DFT results

PBEsol predicts that delta-MoN (P6₃mc) (-1% biaxial strain in the (0001) plane) (remark: doubtful: the cell may not be fully relaxed) has a shortest bond length from Mo to its first coordination sphere of 2.109 Å and a longest Mo bond length in the first coordination shell of 2.195 Å.
PBEsol predicts that CoIr₂ (P3̄m1) (+1% biaxial strain in the (0001) plane) has a volume of 13.2 Å³ per atom.
PBEsol gives CaPb₂Zr₃O₉ (Amm2) (+2% uniaxial strain along [010], other dimensions held) an average nearest-neighbour interatomic distance of 2.087 Å, a shortest bond length from Pb to its first coordination sphere of 2.324 Å and a longest Pb bond length in the first coordination shell of 2.324 Å.
LDA gives PbSnSeTe (P4/mmm) (-1.5% biaxial strain in the (001) plane) a ΔE vs. the undeformed cell of 6.410 meV/atom and an avg. in-plane stress (+ = tension) of -2.481 GPa.
PBE+U gives RbFeSi₃O₈ (C2) a highest spin moment of any atom of 4.270 μ_B.
PET-OMat-S+D3(BJ) (machine-learned potential) gives In₄TeSe₂S (P3m1) (remark: without LO-TO splitting) an ω_max(Γ) of 252 cm-1.
PBEsol gives a 2D form of CuInP₂Se₆ (-1% uniaxial strain along a shortest lattice vector) a CBM effective mass of 0.16 m_e.
Stillinger-Weber (force field) gives Zn₂SSe (P6₃mc) (+1% biaxial strain in the (0001) plane) (remark: without LO-TO splitting) an ω_max(Γ) of 441 cm-1.